{"formula": "interstitial La in p-OSG (SiCOH), CH3/Si = 2/3", "case": "charge state +1, averaged over the lowest-energy site in each cell", "xc": "DFT-r2SCAN", "remark": "this method missed its lab check; the glass is a bond-switching model", "distance from La to its nearest atom [Å]": 2.13}
{"formula": "Al(CH3)2/NiAl(110) (Al/Ni termination, acac precoverage 2.4 × 10¹⁴ cm⁻²)", "case": "1.64 nm² cell, acac: acetylacetonate", "xc": "rev-vdW-DF2", "remark": "this method missed its lab check on clean surfaces", "formation energy (against Al(s), CH4(g) and H2(g)) [eV]": 0.05}
{"formula": "polar orthorhombic (Pca21) HfO2 with S on 3.12% of the anion sites", "case": "Pbcm-mediated uniform switching, O displaced through the metal planes, Hf32O62S2 supercell, no external stress", "xc": "r2SCAN+rVV10", "volume per cation site (at the transition state) [Å³]": 33.08, "calculated band gap (at the transition state) [eV]": 3.33}
{"formula": "transition state of the gas-phase silylation Co(acac)2 + SiHCl3 → Co(SiCl3)(acac) + Hacac", "case": "quartet path; Hacac: acetylacetone (enol), acac: acetylacetonate", "xc": "ωB97X-D3(BJ)", "Co-O distance (breaking bond) [Å]": 1.96, "Co-O Mayer bond order (breaking bond)": 0.65, "H-Si distance (breaking bond) [Å]": 1.82, "H-Si Mayer bond order (breaking bond)": 0.42, "Co-Si distance (forming bond) [Å]": 2.55, "Co-Si Mayer bond order (forming bond)": 0.48}